DFT results

r2SCAN predicts that Ga_Al (next to 9 Al and 3 Mo) in Al5Mo (R-3c) (1-in-40 replacement) has a substitution energy of 0.36 eV.

r2SCAN+rVV10 gives Ru_Ir (8-fold site) in Al4Ir2NiPt (P4mm) (1-in-8 replacement) a density of states within about 0.4 eV of the Fermi level of 0.290 states/eV per atom.

r2SCAN predicts that Rb5CuSb2 (R-3m) has a volume of 40.1 Å³/atom.

MACE-MPA-0 (machine-learned potential) gives Au_Zn in Ba2O3Zn (C2/c) (1-in-4 replacement) a substitution energy of 2.87 eV.

r2SCAN+D3(BJ) predicts that Vac_V× in vanadium(III) chloride (P-31m) (supercell of 24 atoms) has a net spin moment of the cell of 7 μB and a largest spin moment on one atom of 1.778 μB.

HSE12s gives a thin film exposing the (0001) face of Al2Cu2Ni (slab thickness of about 10 Å, indexed in the ordered cell, Al atoms nearest the surface replaced with Mn) a theoretical band gap of 0.00 eV.

LDA gives S_Se (next to 1 Cu and 2 In) in AlCuIn4Se8 (P-42m) (1-in-16 replacement) (remark: doubtful: it includes the strain energy of another functional's geometry) a substitution energy of -0.27 eV.

HSE12 predicts that a neutral P vacancy (site 3 of 4) in P (Amm2) (24-atom cell) (remark: doubtful) has a theoretical widest gap near the Fermi level of 0.785 eV. In experiments on undoped P (black phosphorus), the band gap is 0.3 eV (multilayer).

HSE06 gives the (100) face of LaMgNO (Pca21) (5.7-Å-thick slab) a theoretical band gap of 2.42 eV.

HSE06 gives Al_In in α′-Ag3In (1-in-8 replacement) (remark: doubtful) a density of states within about 0.4 eV of the Fermi level of 0.281 states/eV per atom.

r2SCAN gives the (100) surface of Y2Pd2In (P4/mbm) (7.7 Å film) a theoretical band gap of 0.00 eV.

HSE06 predicts that Mn_Nb in HfMo3Nb2 (P4/mmm) (1-in-8 replacement) has a substitution energy of 2.48 eV.

MACE-MPA-0+D3(BJ) (machine-learned potential) predicts that As_Cd in rock-salt cadmium(II) sulfide (Fm-3m) (1-in-27 replacement) has a substitution energy of 1.10 eV.

PBEsol predicts that Cd2MgS2Te (P3m1) has an elastic constant C44 of 12.22 GPa, a Poisson's ratio (Hill average) of 0.360, a longitudinal speed of sound in a polycrystal of 3.956 km/s, a transverse speed of sound in a polycrystal of 1.851 km/s and an elastic Debye temperature of 206.8 K.

PBEsol predicts that the (10-10) face of AgIn (P6/mmm) (18.1-Å-thick slab) has a surface energy of 0.61 J/m2.

PBEsol gives Mo substituting for Hf (site 1 of 2) in CaHf4S8 (R-3m) (1 in 8) (remark: doubtful) a density of states within about 0.4 eV of the Fermi level of 0.328 states/eV per atom, a net spin moment of the cell of 0.761 μB and a largest spin moment on one atom of 0.563 μB.